DFT results

compound  symmetry  system  theory  result
rhombohedral AuAg₃In intermetallic  R3m  (0001)-plane biaxial strain: +3%  DFT-PBEsol  atomic volume 18 Å^3/atom
orthorhombic HfTa₂Ge₆ (hafnium tantalum germanide)  C222  -  SCAN  density of states within about 0.2 eV of the Fermi energy 0.244 states/eV per atom